Simulation summary

LAK predicts that BaSrTa2O6 (space group P4/mmm) has a density of states within about 0.2 eV of the Fermi level of 0.255 states/eV per atom.
PBE+U gives AuCrSiO4 (space group Pnma) a net moment of 0.43 μB/atom.
PET-OMat-S (machine-learned potential) gives a 2D form of ordered Sb₂Se₁.₅Te₁.₅ (+2.25% uniaxial strain along a shortest lattice vector, other dimensions held) an energy relative to the unstrained cell of 2.713 meV/atom and a uniaxial stress, positive in tension of 1.199 N/m.
DFT (PBE) predicts that O6 Pb2 Sn1 Ti1 (space group #25) (-0.5% biaxial strain in the (001) plane) has a calculated band gap of 1.88 eV.